- c-Si, F_Si, charge-neutral, 1 unpaired spin, F relaxed off-center to an interstitial-like position next to a vacancy, 1 × 10²⁰ defects per cm³: PBEsol (partly with r2SCAN force constants) + T-matrix and Boltzmann transport (remark: the same calculation in r2SCAN missed its lab check; leaves out scattering by the defect's spin or reorientation; rough, as its spin state depends on the k-points; rough, as an atom is too loosely held to be harmonic) lattice thermal conductivity suppression (1 − κ_L/κ_L,0) at 300 K 72 %, increase in thermal resistivity at 300 K 20 m K/kW
- body-centered cubic Nb, r2SCAN-relaxed structure: r2SCAN + SOC ρ₀λ product (constant mean free path approximation) 3.97 ×10⁻¹⁶ Ω m²
- the gas-phase silylation TiCpCl3 + Si2H6 → Ti(SiH3)CpCl2 + SiH3Cl: ωB97M-V//ωB97X-D3(BJ) κ_Eck at 100 °C for the highest-lying TS 1.1, κ_Eck at 200 °C for the highest-lying TS 1, κ_Eck at 300 °C for the highest-lying TS 1, κ_Eck at 400 °C for the highest-lying TS 1
- amorphous InGaZnO4, In atom (with a share of the trapped electrons; neighbours O at 2.14, 2.17, 2.18 and 2.23 Å; nearest metal In at 2.70 Å; 1.75 Å from the defect) at an O vacancy (charge 0; the missing O was bonded to 2 In and 1 Zn; nearest metals In at 1.8 Å, In at 1.8 Å, Zn at 2.9 Å, Zn at 3.4 Å and Ga at 3.6 Å): r2SCAN ΔSCF (remark: not checked against measurements; a learned potential made the glass) E_B(In 3d) − ⟨E_B(In 3d, defect-free film)⟩ -0.68 eV
- amorphous indium gallium zinc oxide with an atomic ratio of In:Ga:Zn = 1:1:2, In atom (neighbours O at 2.10, 2.11, 2.13, 2.16 and 2.18 Å; nearest metal Zn at 3.04 Å; 4.44 Å from the defect) at an O vacancy (charge +1; the missing O was bonded to 2 In and 2 Zn; nearest metals Zn at 1.8 Å, In at 2.2 Å, In at 2.5 Å, Zn at 2.6 Å and Ga at 3.3 Å): r2SCAN (remark: a learned potential made the glass; this form is never the stable one in HSE06) integrated s spin density within the atom's PAW sphere 0.002 electrons, α minus β p-electron population in the atom's PAW sphere 0.000 electrons, local d spin magnetization in the PAW sphere 0.000 electrons
- 3C-SiC, N_i, 3C polytype, charge 0, spin 1/2, about C2v symmetry, nucleus: N with 1 C at 1.38 Å and 2 Si at 1.70 Å, part of the defect, 1.38 Å from the atom with the most spin: r2SCAN on HSE06 geometries ¹⁴N quadrupole coupling constant e²qQ/h -4.31 MHz, spin-up minus spin-down electron count in the atom's Voronoi cell 0.068 electrons
- gaseous TaCl(NH2), name: amidochlorotantalum: binary-encounter-Bethe (BEB) theory on Hartree-Fock orbitals with an ωB97M-V threshold (remark: not checked against measurements; Hartree-Fock's electronic state may differ from DFT's; a ground state's spin is unsure; spin-contaminated) total cross section for ionization by electron impact at 8 eV 0.0873 Å², total cross section for ionization by electron impact at 10 eV 0.676 Å², total cross section for ionization by electron impact at 12 eV 1.37 Å², total cross section for ionization by electron impact at 15 eV 2.95 Å², total cross section for ionization by electron impact at 20 eV 5.50 Å², total cross section for ionization by electron impact at 30 eV 8.59 Å²
- O-deficient t-HfO2 (P42/nmc) with 3.12% of O sites vacant and uncompensated, σ = 0, Hf32O62 supercell: HSE06 on r2SCAN+rVV10 geometries (remark: not checked against measurements) offset of the highest occupied level from that of the polar Pca2_1 phase, aligned at the anions 0.29 eV, conduction band minimum relative to that of the polar Pca21 phase (aligned at the anions) 0.29 eV
- the reaction Ni(acac)2* → Ni(CH3C(O)CC(CH3)O)(acac)* + H* on Al/Ni-terminated NiAl(110) precovered with 1.2 acac per nm², 1.64 nm² cell, acac: acetylacetonate: RPBE//rev-vdW-DF2 transition-state destabilization relative to the clean surface, both energies referenced to the gas (positive = less stable) 0.27 eV
- L12 Al3Sc, Si_Al: RPBE (remark: not checked against measurements) lowest principal value of the force dipole tensor (positive when it dilates the crystal) -2.3 eV, intermediate principal elastic dipole component (sign convention: positive = expansive) -2.3 eV, elastic dipole tensor, max. principal value (> 0 for expansion) -0.7 eV
- amorphous indium gallium zinc oxide with an atomic ratio of In:Ga:Zn = 1:3:2, Ga atom (with a share of the trapped electrons; neighbours O at 1.88, 1.90 and 2.03 Å; nearest metal Zn at 2.47 Å; 1.57 Å from the defect) at an O vacancy holding one H (charge -1; as H on metal; the missing O was bonded to 1 Ga and 3 Zn; nearest metals Ga at 1.6 Å, Zn at 1.6 Å, Ga at 2.0 Å, Ga at 3.2 Å and Ga at 3.3 Å): HSE06 on r2SCAN geometries (remark: such values missed their lab check; a learned potential made the glass; it may ionize in a larger cell; metals trap two of the electrons, and in HSE06 such forms are almost never as stable as charge +1; the sign means little, as η is near 1) quadrupole interaction constant C_Q of the ⁷¹Ga nucleus -22.9 MHz, EFG asymmetry parameter η 0.87
- gas-phase reaction GeCl3(NEt2) → GeCl3 + NEt2: a collision-limit estimate on ωB97M(2)//PBE0-D3(BJ) (remark: not checked against measurements) log10 of an upper bound on the high-pressure rate constant in s⁻¹ at 200 °C -14.5, log10 of an upper bound on the high-pressure rate constant in s⁻¹ at 300 °C -8.5, log10 of an upper bound on the high-pressure rate constant in s⁻¹ at 400 °C -4.3
- palladium adatom on free-standing monolayer hexagonal BN: r2SCAN+rVV10 (remark: not checked against measurements) neutral defect formation energy referenced to fcc Pd 3.13 eV
- isolated Rh adatom on Rh(111) with 0.25 ML of Pt substituted into the surface layer: r2SCAN+rVV10 (remark: not checked against measurements; functionals disagree on its spin; the slab's magnetism may be an artefact; the added element's arrangement is assumed) E_a for hopping along the fast-diffusion direction 0.227 eV
- a-Zn2SiO4, reaction Si-O + H2O → Si-OH + H-O of one molecule with one Si-O bond, mean of representative bonds, n = 3: PBE0-D3(BJ) on r2SCAN+rVV10 geometries (remark: the same calculation in r2SCAN+rVV10 missed its lab check on reaction energies; a learned potential made the glass; the search is unsure in glasses with a metal; at some sites the attacked bond doesn't fully break; at some sites it includes a lasting rearrangement of the glass) reaction energy ΔE referenced to the isolated molecule and the bare glass, negative if favorable 0.44 eV
- AlN(10-10) surface with each top-layer Al capped by one NH2 and each top-layer N by one H, band of the symmetric N-H stretch of weakly hydrogen-bonded NH2 bonded to Al (6 modes per cell), simulation cell of 0.9 nm²: r2SCAN+rVV10 (remark: rough for a hydrogen-bonded group) anharmonic frequency (Morse estimate) 3274 cm-1
- the gas-phase dissociation ZnH(OEt)⁺ → ZnH⁺ + OEt: ωB97M-V//ωB97X-D3(BJ) (remark: not checked against measurements; a structure keeps a stray imaginary mode) energy of dissociation at 0 K 2.38 eV
- RbAu4In6 in P-6m2, r2SCAN structure: LAK + Boltzmann transport with a constant mean free path (remark: not checked against measurements) three-axis-averaged transverse orbital Δρ/ρ(0) at Bℓ = 100 T nm (ℓ the mean free path) 3.7 %, three-axis-averaged transverse orbital Δρ/ρ(0) at Bℓ = 1000 T nm (ℓ the mean free path) 81 %, orbital Δρ/ρ (B ∥ I, three-axis average, Bℓ = 100 T nm) 1.4 %, orbital Δρ/ρ (B ∥ I, three-axis average, Bℓ = 1000 T nm) 22 %
- Ge-I, O_Ge, defect charge -1, 1 unpaired spin, O shifted off its lattice site, akin to an interstitial-vacancy complex, no phonon scattering by electrons or holes, 1E20 defects/cc: HSE06 (partly with r2SCAN force constants) + T-matrix and Boltzmann transport (remark: the same calculation in r2SCAN missed its lab check on dopants that give free carriers; leaves out scattering by the defect's spin or reorientation; from a small supercell, whose images affect the defect strongly; rough, as an atom is too loosely held to be harmonic) lattice thermal conductivity suppression (1 − κ_L/κ_L,0) at 300 K 60 %, increase in thermal resistivity at 300 K 23 m K/kW
- gaseous Sb(OEt), name: ethoxoantimony: CCSD(T)//ωB97X-D3(BJ) (remark: not checked against measurements) vertical ionization energy 7.72 eV, IP_ad 7.57 eV, EA_v 1.02 eV, EA_adiab 1.16 eV, vertical electron detachment energy of the anion 1.19 eV
- bare, unpassivated NiSi(010) (space group No. 62, Pnma setting, b shortest), O atom (bonded to 2 Si of the surface) of reacted NO (split into N (on Ni and Si) and O (on Si)), areal coverage of 0.89 per square nanometer: PBEsol ΔSCF on r2SCAN+rVV10 geometries (remark: not checked against measurements; the thin slab distorts; the surface is metastable, as it has a lower form; other products may be lower) XPS chemical shift of O 1s vs. O bonded to 2 H in H2O(g) (adsorbate-free surface work function added) -4.61 eV
- Zr-doped InGaZnO4 (R3m, 11.1% of Zn sites substituted, 1.4×10²¹ cm⁻³), crystalline, Ga and Zn in distinct layers, ordered neutral dopants, lattice constants fixed at pristine r2SCAN values, SOC neglected: HSE06 on r2SCAN geometries (remark: not checked against measurements) number of free electrons per dopant atom 2, computed intrinsic band gap of the host material 2.995 eV
- OH-terminated α-cristobalite SiO2(101) bearing 4.9 single Si–OH groups per square nanometer, N atom (in C6H19GaHfN3O2; bonded to 2 C and Hf; one of 3 alike) of the adsorbed product of the step Ga-O-H* + Hf(NMe2)4 → Ga-O-Hf(NMe2)3* + HNMe2 (earlier: GaMe3 binds at O-H and loses Me as CH4, then H2O replaces the grafted group's Me with OH, releasing CH4 (twice)), areal coverage of 0.61 per square nanometer: r2SCAN+rVV10 (remark: the product may have lower forms) bonded N–C distance 1.45 Å, bonded N–Hf distance 2.00 Å, Δz above the uppermost heavy atom of the adsorbate-free surface 2.2 Å
- Ti in P63/mmc, randomly placed Al atoms on Ti sites, 12.0 per 100 lattice sites: PBEsol atomic RMSD from ideal lattice sites 0.07 Å, largest principal strain against the perfect crystal at equal volume (in any cell, uncertain by up to 2 points) 0.4 %
- the reaction NH2* → NH* + H* on Ir(111): optB88-vdW//rev-vdW-DF2 (remark: the same calculation in rev-vdW-DF2 missed its lab check) activation barrier relative to the adsorbed reactant 1.10 eV
- an isolated pair of neutral Be and Ag atoms, lowest electronic state found, relative to the separate atoms: scalar-relativistic PBE0 (remark: not checked against measurements) interaction energy at a separation of 0.9 Å 53.81 eV, interaction energy at a separation of 1 Å 32.98 eV, interaction energy at a separation of 1.1 Å 20.52 eV, interaction energy at a separation of 1.2 Å 12.85 eV, interaction energy at a separation of 1.3 Å 7.974 eV, interaction energy at a separation of 1.4 Å 4.777 eV
- Ru(0001)-p(2×2)-O (θ = 1/4, hcp sites), Si atom (bonded to 3 Cl and Si) of intact adsorbed Si2Cl6, areal coverage of 0.99 per square nanometer: r2SCAN+rVV10 (remark: at best metastable, as a reacted form is lower) min. Si-Cl bond distance 2.04 Å, maximum Si–Cl bond length 2.20 Å, length of the Si–Si bond 2.48 Å, Δz above the uppermost heavy atom of the adsorbate-free surface 2.3 Å
- Sc-doped polar orthorhombic Hf0.5Zr0.5O2 (Pca2₁) with Sc on 6.25% of cation sites and charge-compensating vacancies on 1.56% of O sites, epitaxially strained to the (001) plane of the polar phase at 0% biaxial strain, in its own lowest-energy orientation, single Hf15Zr15Sc2O63 SQS: r2SCAN+rVV10 cell volume per cation 33.51 Å^3, mean in-plane stress (tensile positive) 0.0 GPa
- B3 AlAs, Ge_Al, charge +1, atom: Al with 4 As at 2.45 to 2.49 Å, 4.0 Å from the defect: PBEsol ΔSCF on r2SCAN geometries (remark: such values missed their lab check, which had only other elements) ΔE_B(Al 2p) relative to the perfect crystal 0.31 eV
- the gas-phase reaction BiH2(SiH3) → BiH2 + SiH3: CCSD(T)//PBE0-D3(BJ) (remark: not checked against measurements) reaction enthalpy for bond cleavage at 298 K 215.9 kJ/mol
- an isolated pair of neutral O and Re atoms, lowest electronic state found, classical scattering by the repulsive part of the potential, O striking Re at rest, by laboratory energy: scalar-relativistic r2SCAN (remark: not checked against measurements) S_n at 109 eV 43.0 eV Å², S_n at 326 eV 82.0 eV Å², S_n at 1086 eV 146 eV Å², S_n at 3258 eV 214 eV Å²
- the reaction CH3CH(CH3)NCHCNC(CH3)CH3* → CH3CH(CH3)NCHCNC(CH2)CH3* + H* on Si-terminated NiSi2(111): rev-vdW-DF2 carbon-hydrogen distance in the activated complex (bond being broken) 1.56 Å, modulus of the imaginary harmonic frequency of the transition structure on a rigid slab 921 cm-1, net Bader charge of the adsorbate at the transition state -1.82 e, zero-point vibrational energy correction to the forward reaction barrier -0.16 eV